Simulation summary

Q: What does vdW-DF3-opt1 give for Y substituting for Ca in antiperovskite Ca3SnO (Pm-3m) (1 in 21)?
A: The theoretical ε(lowest unoccupied) − ε(highest occupied) is 0.000 eV.

Task: estimate the HSE06 hybrid DFT result for Pb-site Ru (site 2 of 2) in O4Pb3 (Pbam) (sublattice concentration 1/12).
Answer: substitutional energy 2.1 eV

Q: What does DFT (PBEsol) give for MgScHfFe (P4mm)?
A: The mean density of states in a window of roughly ±0.2 eV centred on EF is 0.751 states/eV per atom and the average Fermi velocity is 3.316 10⁵ m/s.

Task: estimate the r2SCAN meta-GGA result for Co-site Sc in cubic Laves phase Co2Ti (sublattice concentration 1/16).
Answer: mean density of states in a window of roughly ±0.4 eV centred on EF 1.331 states/eV per atom

Q: What does DFT (PBEsol) give for ordered K0.5Rb1.5Al2As2O (P1) (remark: doubtful)?
A: The hole effective mass (harmonic mean over directions) is 0.434 mₑ.

Task: estimate the MACE-MPA-0 (machine-learned potential) result for Si substituting for Al in Ti3ZnAl (C2/c) (1 in 6).
Answer: substitutional energy -0.5 eV

Q: What does r²SCAN+D3(BJ) give for S-site P in ordered MoS0.5SeTe0.5 (P-6m2) (x_P = 25%)?
A: The a-axis length is 3.335 Å, the lattice parameter c is 26.05 Å, the average nearest-neighbor distance at the 3-coordinate dopant site is 2.405 Å and the relative change in volume per atom is -0.019 %.

Task: estimate the r2SCAN meta-GGA result for Sc substituting for Zr (next to 2 Nb and 6 Rh) in Zr6NbRh5 (C2/m) (1 in 12).
Answer: mean density of states in a window of roughly ±0.4 eV centred on EF 0.690 states/eV per atom

Task: estimate the HSE06 hybrid DFT result for Sc2BiSbO8 (Cmmm).
Answer: a-axis length 6.640 Å, cell length b 6.918 Å, lattice parameter c 6.400 Å, density 6.197 g/cm^3, mean distance to the closest neighbouring atom 2.012 Å and separation of the closest pair of atoms 1.955 Å

Task: estimate the HSE06 hybrid DFT result for Au-site In (5-fold site) in AgAu3Ga4Sr2 (C222) (sublattice concentration 1/9).
Answer: substitutional energy 0.7 eV

Q: What does TPSSh give for Ga2P4Sr3 (C2/c)?
A: The theoretical band gap Eg is 1.6 eV.

Task: estimate the r2SCAN meta-GGA result for Au5Ag2In6Sb2 (P1).
Answer: mean density of states in a window of roughly ±0.4 eV centred on EF 0.295 states/eV per atom

Task: estimate the PET-OMat-S (machine-learned potential) result for a neutral missing Hf atom (site 2 of 2) in Hf2O9Pb3Sn (P3m1) (30-atom cell, μi = μi(pure element)).
Answer: ΔEf 15.5 eV

Task: estimate the r²SCAN-L result for the CdCu2S3SeSi (010) surface (Cm) (thickness t = 15.5 Å).
Answer: theoretical smallest direct gap 1.328 eV

Q: What does r2SCAN meta-GGA give for AgAu2In2 (Pmmn)?
A: The mean density of states in a window of roughly ±0.4 eV centred on EF is 0.329 states/eV per atom.

Task: estimate the PET-OMat-S (machine-learned potential) result for GeNbTi (P4/nmm).
Answer: C44 65.53 GPa, Poisson's ratio νH in the Hill approximation 0.301, polycrystalline longitudinal elastic wave velocity vl 5.872 km s⁻¹, speed of sound (shear waves, polycrystal) 3.132 km s⁻¹ and Debye temperature derived from elastic moduli 408.6 K

Q: What does r2SCAN meta-GGA give for the Au2EuGe2 (100) surface (I4/mmm) (thickness t = 8.8 Å) (remark: doubtful)?
A: The mean density of states in a window of roughly ±0.2 eV centred on EF is 0.839 states/eV per atom.

Task: estimate the r²SCAN+rVV10 result for the (110) surface of HfTe4 (P4/mcc) (18.4 Å film).
Answer: specific surface energy 0.3 J/m^2

Task: estimate the r2SCAN meta-GGA result for IrLa2Pd (P4/mmm).
Answer: mean density of states in a window of roughly ±0.2 eV centred on EF 0.553 states/eV per atom and average Fermi velocity 5.287 10⁵ m/s

Q: What does r²SCAN+D3(BJ) give for ordered Au4Si0.5Ge0.5O4 (P-4) (remark: doubtful: it includes the strain energy of another functional's geometry)?
A: The heat of formation is -0.6 eV/atom.

Q: What does DFT (PBEsol) give for MgLa2Zn (P4/mmm) (remark: without LO-TO splitting)?
A: The highest-frequency Γ mode without LO–TO splitting is 194 cm-1.

Task: estimate the EAM (force field) result for Co2PdPt (P4/mmm).
Answer: C44 96.75 GPa, Poisson's ratio νH in the Hill approximation 0.358, polycrystalline longitudinal elastic wave velocity vl 4.698 km s⁻¹, speed of sound (shear waves, polycrystal) 2.209 km s⁻¹ and Debye temperature derived from elastic moduli 314.7 K

Task: estimate the HSE06 hybrid DFT result for the As2W (010) surface (C2/m) (thickness t = 9.9 Å).
Answer: E_vac − EF 4.9 eV

Task: estimate the HISS result for Ta substituting for Ti (8-fold site) in Ti4WRu3 (P4/mmm) (1 in 16).
Answer: mean density of states in a window of roughly ±0.4 eV centred on EF 0.339 states/eV per atom